DFT results

rev-vdW-DF2 predicts that TiPt2Se3Te3 [P31m, #157] has an enthalpy of formation of -0.48 eV/atom.
rVV10 predicts that C3H3ClN2O3 [P21/m] has an enthalpy of formation of -0.17 eV/atom.
LAK gives Hf3Ir2PdGaAl2 [Amm2, #38] an enthalpy of formation of -0.95 eV/atom.
LDA predicts that Cd6SnS3Se4 [Cm, #8] (remark: doubtful: it includes the strain energy of another functional's geometry) has an enthalpy of formation of -0.58 eV/atom.
AM05 gives Sc5PdGe4 [P4/mmm] (remark: doubtful: it includes the strain energy of another functional's geometry) an enthalpy of formation of -0.71 eV/atom.
r²SCAN gives ordered Ga0.4Al0.6P0.2As0.8 [Imm2, #44] an enthalpy of formation of -0.57 eV/atom.
r²SCAN gives Mn5Fe2Co7 [P4/mmm, #123] an enthalpy of formation of -0.19 eV/atom.
rev-vdW-DF2 gives Ge5S2Se4Te4 [P3m1] an enthalpy of formation of -0.07 eV/atom.
HSE06 gives Hf3Si5Ge [C2] an enthalpy of formation of -0.48 eV/atom.
PET-OMat-S (machine-learned potential) gives ordered VRhAs0.75P0.25 [Pm, #6] an enthalpy of formation of -0.53 eV/atom.
rev-vdW-DF2 predicts that ordered Zr0.25Ti0.75S0.25Se1.75 [Cm, #8] has an enthalpy of formation of -1.23 eV/atom.
BEEF-vdW gives Cu2In3Bi [Fmm2, #42] an enthalpy of formation of 0.05 eV/atom.
LDA predicts that PdTa2O6 [P4_2/mnm, #136] (remark: doubtful: it includes the strain energy of another functional's geometry) has an enthalpy of formation of -2.59 eV/atom.
PBEsol gives In2GaAs3 [P-4m2, #115] an enthalpy of formation of -0.22 eV/atom.
LDA predicts that IrCo3 [P-6m2, #187] (remark: not the ground state; doubtful: it includes the strain energy of another functional's geometry) has an enthalpy of formation of 0.09 eV/atom.
MACE-MPA-0 (machine-learned potential) predicts that Ge3Si8C [P3m1, #156] has an enthalpy of formation of 0.18 eV/atom.
PET-OMat-S (machine-learned potential) predicts that Co5Al4Pb [P4/mmm, #123] has an enthalpy of formation of -0.30 eV/atom.
SevenNet-l3i5+D3(BJ) (machine-learned potential) gives Zr2N2O [I4/mmm, #139] an enthalpy of formation of -2.05 eV/atom.
PBEsol predicts that Mn3Co [Immm, #71] has an enthalpy of formation of 0.12 eV/atom.
optB88-vdW predicts that CaGaAlSe2TeS [P1] (remark: doubtful: it includes the strain energy of another functional's geometry) has an enthalpy of formation of -1.13 eV/atom.
OFR2 predicts that Mn4FePtNi4 [P4mm, #99] (remark: doubtful: it includes the strain energy of another functional's geometry) has an enthalpy of formation of -0.08 eV/atom.
AM05 predicts that CoNiCu4Al4 [Cm, #8] (remark: doubtful: it includes the strain energy of another functional's geometry) has an enthalpy of formation of -0.19 eV/atom.
MACE-MPA-0 (machine-learned potential) gives LaNi2SiN [Cmcm, #63] an enthalpy of formation of -0.80 eV/atom.
SCAN+rVV10 predicts that Ta5NbC3 [P31m] has an enthalpy of formation of -0.63 eV/atom.
HSE06 predicts that WGaCl6 [F-43m, #216] (remark: doubtful: it includes the strain energy of another functional's geometry) has an enthalpy of formation of -0.78 eV/atom.
PET-MAD-S 1.6 (machine-learned potential) gives LuSi2 [I41/amd] an enthalpy of formation of -0.49 eV/atom.
mBEEF gives NaLiAgF6 [P-31c, #163] (remark: doubtful: it includes the strain energy of another functional's geometry) an enthalpy of formation of -1.95 eV/atom.
LDA predicts that NbWRu2Rh2 [Imm2, #44] (remark: doubtful: it includes the strain energy of another functional's geometry) has an enthalpy of formation of 0.14 eV/atom.
LDA gives ZrS [P4/nmm, #129] an enthalpy of formation of -1.75 eV/atom.
r²SCAN predicts that ordered In0.8Al0.2As0.8Sb0.2 [Imm2, #44] has an enthalpy of formation of -0.38 eV/atom.
PBEsol predicts that In4SeS4 [C2/m, #12] has an enthalpy of formation of -0.51 eV/atom.
SCAN gives HfPd9Sn2 [P4/mmm, #123] (remark: doubtful: it includes the strain energy of another functional's geometry) an enthalpy of formation of -0.65 eV/atom.